Simulation summary

formula & symmetry & case & functional & volume [Å³ per atom] \\
\hline
Ta3V3B8 & Cm & - & MACE-MPA-0 (machine-learned potential) & 9.6 \\
HfPtS4 & P2/m & -1.2% biaxial strain in the (100) plane & rev-vdW-DF2 & 20.1 \\